Calculated properties

Formula, System, Functional, Remark, Total ionization cross section at an incident electron energy of 10 eV [Å²], Total ionization cross section at an incident electron energy of 12 eV [Å²], Total ionization cross section at an incident electron energy of 15 eV [Å²], Total ionization cross section at an incident electron energy of 20 eV [Å²], Total ionization cross section at an incident electron energy of 30 eV [Å²], Total ionization cross section at an incident electron energy of 50 eV [Å²]
gaseous ZnEt(nPr), name: ethyl(propyl)zinc, binary-encounter-Bethe (BEB) theory on G0W0 levels//ωB97X-D3(BJ), not checked against measurements, 0.218, 0.736, 2.71, 6.70, 12.5, 17.2